Calculations on TiSiO₄ (No. 216) with AM05 yield a Debye temperature from elastic constants of 456.8 K.

Calculations on HfGeO₄ (No. 119) with GGA-PBEsol yield a Debye temperature from elastic constants of 422.8 K.

With r²SCAN, we obtain for wurtzite SiGe a Debye temperature from elastic constants of 474.6 K.

With GGA-PBE, we obtain for GaInSb₂ (No. 26) (remark: doubtful) a Debye temperature from elastic constants of 209.6 K.

Calculations on GeSi₂C₃ (No. 186) with GGA-PBEsol yield a Debye temperature from elastic constants of 952.7 K.

With GGA-PBE, we obtain for PbCaS₂ (No. 123) a Debye temperature from elastic constants of 283.1 K.

Calculations on AlIn₂As₃ (No. 119) with LDA yield a Debye temperature from elastic constants of 280.4 K.

Calculations on TaNbN2 (P-6m2) with GGA-PBE yield a Debye temperature from elastic constants of 626.9 K.